Computed values

formula & symmetry & system & lab value & functional & remark & result \\
\hline
t-ZrO2 & - & - & a = 5.11 Å (tetragonal, face-centred fluorite-type cell), density = 6.1 g/cm³ (tetragonal, high-temperature form) & DFT-PBEsol & - & a 3.587 Å; lattice parameter c 5.176 Å; ρ_calc 6.145 g cm⁻³; average nearest-neighbor distance 2.077 Å; shortest center-to-vertex distance in the Zr coordination polyhedron 2.077 Å; maximum first-shell Zr–neighbour separation r_max 2.077 Å \\
M'-DyTaO4 & - & uniaxial strain ε = -3% along [010] & - & SCAN & not the ground state & largest local spin magnetic moment μ_spin 4.909 μ_B \\
Ta3Nb3V2N8 & P3m1 & -2.4% biaxial strain in the (0001) plane, other dimensions held & - & DFT-PBEsol & - & average DOS within approximately ±0.4 eV of the Fermi level 0.116 states/eV per atom; ΔE vs. the undeformed cell 32.94 meV/atom; average in-plane stress (tensile positive) -22.52 GPa \\
ordered MoSe0.75S1.25 & Cm, monoclinic & (100) in-plane biaxial strain of -3.6% & - & PET-OMat-S+D3(BJ) (machine-learned potential) & - & ΔE vs. the undeformed cell 37.50 meV/atom; average in-plane stress (tensile positive) -9.565 GPa \\
ZnO & F-43m, cubic & under +1.8% shear between [001] and [110] & unstrained ZnO (zinc blende, F-43m): band gap = 3.27 eV & r2SCANh & - & computed bandgap energy 2.01 eV \\
ordered In0.375Ga0.625P & P3m1, trigonal & - & - & GFN1-xTB (tight binding) & - & cell volume per atom 23.6 Å³ per atom \\
Sr2SbF & P4/mmm & - & - & DFT-PBEsol & - & elastic constant C44 23.56 GPa; Poisson's ratio (Voigt–Reuss–Hill average) 0.219; longitudinal sound velocity vl (polycrystalline) 4.158 km/s; polycrystalline shear wave velocity 2.495 km/s; ΘD (elastic) 268.9 K \\
wurtzite BN & - & (10-10) in-plane biaxial strain of -2% & - & DFT-PBE & - & lowest ω_opt(Γ) (< 0 if imaginary) 468.5 cm⁻¹ \\
SnAl3 & Cmmm, orthorhombic & - & - & PET-OMat-S (machine-learned potential) & without LO-TO splitting & highest phonon wavenumber at q = 0 (without LO–TO splitting) 241 cm⁻¹ \\
θ-Al2Cu & - & - & - & DFT (r2SCAN) & - & average DOS within approximately ±0.4 eV of the Fermi level 0.319 states/eV per atom \\
cubic TiC & - & - & - & DFT-PBEsol & without LO-TO splitting & highest phonon wavenumber at q = 0 (without LO–TO splitting) 540 cm⁻¹ \\
Ba3ZrSn2O9 & P4/mmm, tetragonal & under 4 GPa & - & DFT-PBEsol & - & relative change in volume ΔV/V0 -2.412 % \\
W5Ge3Si7 & Fmm2 & -1% uniaxial strain along [100] & - & DFT-PBE & - & maximum first-shell Ge–neighbour separation r_max 2.720 Å; avg. transverse strain εT 0.145 % \\
ordered In0.75Ga0.25Se & P3m1, trigonal & (10-10) in-plane biaxial strain of +1% & - & PBE+D3(BJ) & doubtful: the gap is so narrow that the bands may be inverted & hole effective mass mh* harmonically averaged over directions 0.114 m_0 \\
Na2PO8Cl & P3, trigonal & - & - & DFT-PBEsol & - & a 5.949 Å; lattice parameter c 10.12 Å; ρ_calc 1.286 g cm⁻³; average nearest-neighbor distance 1.612 Å \\
SiGa & I-4m2 & - & - & DFT-PBEsol & - & average DOS within approximately ±0.2 eV of the Fermi level 0.417 states/eV per atom; mean Fermi velocity ⟨vF⟩ 11.83 10⁵ m/s \\
Na2MgSn & P6_3/mmc, hexagonal & - & - & BLYP & - & lowest ω_opt(Γ) (< 0 if imaginary) 56.88 cm⁻¹ \\
wurtzite LiCl & - & - & LiCl (NaCl structure, Fm-3m): band gap = 9.4 eV & DFT (r2SCAN) & - & computed bandgap energy 6.68 eV \\
RuCo3GeSi3 & R3, rhombohedral & - & - & DFT-PBEsol & - & magnetization M 0.10 μB/atom \\
ordered Ge0.5Sn0.5TiC & P3m1, trigonal & - & - & PET-MAD-S 1.6 (machine-learned potential) & - & formation enthalpy 0.12 eV/atom \\
ordered ZnSe0.75Te0.25 & Cm, monoclinic & - & - & DFT-PBEsol & - & formation enthalpy -0.48 eV/atom \\
Mn6FeNi & Pm-3 & - & - & PET-OMat-S (machine-learned potential) & - & compression modulus 122 GPa \\
Cu3Sb2P4 & P-43m, cubic & - & - & DFT (r2SCAN) & - & cell volume per atom 21.1 Å³ per atom \\
layered LiNiO2 & R-3m, rhombohedral & ε_biax = +3.6% in the (0001) plane, all other strains zero & - & WC & - & average DOS within approximately ±0.2 eV of the Fermi level 0.564 states/eV per atom; mean Fermi velocity ⟨vF⟩ 1.544 10⁵ m/s; spin polarization near the Fermi level 99.93 %; largest local spin magnetic moment μ_spin 0.772 μ_B \\